compound & case & theory & remark & relaxation of the metal-layer spacing d_7,8 compared with the bulk crystal (first layer on the positive side of the polarization) [%] \\
\hline
a free-standing (011) film of 8 cation layers cut from polar orthorhombic (Pca21) Hf0.5Zr0.5O2 & polar axis c, Hf and Zr in alternate planes, with 3 HCl taken up on each face per 37 Å² cell & r²SCAN+rVV10 & not checked against measurements; it may have no barrier to the lower form; only metastable & 0.7 \\